Calculated properties

Crystal & Space group & Case & Functional & Remark & γ$_{surf}$ [J/m2] \\
\hline
Ga$_5$Ca & P6/mmm & (21$\bar{3}$1) surface plane & r²SCAN+rVV10 & - & 0.66 \\
MoUC$_2$ & Pnma & (110) surface plane & DFT-r2SCAN & - & 2.40 \\
Cu$_4$MgCa & F$\bar{4}$3m & (211) surface plane & DFT-r2SCAN & - & 1.20 \\
Na3Mo2N5 & I41 & (101) surface & DFT-r2SCAN & may be polar & 0.97 \\
VInO$_4$ & I$\bar{4}$ & (110) surface plane & r²SCAN+rVV10 & perhaps lowered by a distortion & 0.75 \\
HfSi$_2$O$_6$ & C2/c & (11$\bar{1}$) surface plane & DFT-r2SCAN & - & 1.07 \\
CuPtNb$_6$ & Pm$\bar{3}$ & (210) surface plane & DFT-r2SCAN & - & 2.51 \\
SnNi$_6$Si & P4/mmm & (001) surface plane & DFT-r2SCAN & - & 1.89 \\
Fe3GaAl2 & P63/mmc & (0001) surface & DFT-r2SCAN & - & 1.77 \\
Ir$_2$Zr & Fd$\bar{3}$m & (110) surface plane & DFT-r2SCAN & - & 2.16 \\
AuCo$_2$Te$_4$ & C2/m & (102) surface plane, spin-restricted & r²SCAN+rVV10 & - & 0.51 \\
Ni$_5$Si & Cmmm & (010) surface plane & DFT-r2SCAN & - & 2.40 \\
WLa$_{15}$Ba$_8$O$_{32}$ & R$\bar{3}$m & (10$\bar{1}$1) surface plane & DFT-r2SCAN & may be polar & 0.74 \\
Hf15NbO32 & P1 & (011) surface & DFT-r2SCAN & may be polar & 1.28 \\
NaGeSbO$_5$ & C2/c & (10$\bar{1}$) surface plane & DFT-r2SCAN & - & 1.33 \\
Sr$_5$Ge$_2$N$_6$ & C2/c & (11$\bar{2}$) surface plane & DFT-r2SCAN & - & 0.82 \\
CuZrGe & Pnma & (210) surface plane & DFT-r2SCAN & - & 1.59 \\
MgSiAsP & Cc & (010) surface plane & DFT-r2SCAN & - & 0.81 \\
RhCrTi$_2$ & P4/mmm & (101) surface plane & DFT-r2SCAN & - & 2.40 \\
Pt$_{13}$B$_2$ & P$\bar{1}$ & (011) surface plane & DFT-r2SCAN & - & 2.00 \\
Sn$_3$Ba$_2$O$_8$ & C2/m & (100) surface plane & DFT-r2SCAN & - & 0.64 \\
Ni3Pt4 & R3 & (11-20) surface & DFT-r2SCAN & - & 1.93 \\
cubic Nb6ReAu & Pm-3 & (312) face & DFT-r2SCAN & - & 2.66 \\
C49-TiSi$_2$ & - & (130) surface plane & DFT-r2SCAN & - & 1.73 \\
Cu$_3$PdLa$_4$ & Pmm2 & (001) surface plane & DFT-PBEsol & - & 0.76 \\
CuNdBaTe$_3$ & Cmcm & (130) surface plane & DFT-r2SCAN & - & 0.35 \\
Ta$_2$InBiO$_8$ & P$\bar{1}$ & (001) surface plane & DFT-r2SCAN & - & 0.77 \\
pseudobrookite-type TiGa$_2$O$_5$ & - & (011) surface plane & DFT-r2SCAN & may be polar & 1.44 \\
Sr$_8$As$_5$Te & I$\bar{4}$ & (001) surface plane & r²SCAN+rVV10 & - & 0.78 \\
Tm2Cu2Hg & P4/mbm & (110) surface & DFT-r2SCAN & - & 1.36 \\
PrGd7Ga8O24 & Cm & (120) surface & DFT-r2SCAN & - & 1.37 \\
HfMgO$_3$ & R3c & (01$\bar{1}$2) surface plane & DFT-r2SCAN & may be polar & 1.95 \\